Computed values

1. clean Cu(111) compared with amorphous SiO2 with an OH density of 4.1 nm⁻², initial uptake of (diisopropylamino)silane after the inhibitor aniline (100 Pa; a full layer wherever it stays), precursor pressure of 10 Pa: transition-state theory on optB88-vdW//r2SCAN+rVV10 (no better than guessing on published processes) (remark: r2SCAN+rVV10 missed its lab check on sticking probabilities; first steps on ideal surfaces, not a film's selectivity; one patch of a glass that a learned potential made; the reference surface relaxed to a lower form; the slab has a lower form; this approach missed its lab check on selectivity; uptake on Cu(111) is rough) base-10 logarithm of the uptake rate on Cu(111) relative to SiO2 at 150 °C 0.0, base-10 logarithm of the uptake rate on Cu(111) relative to SiO2 at 250 °C 0.0, base-10 logarithm of the uptake rate on Cu(111) relative to SiO2 at 350 °C 0.1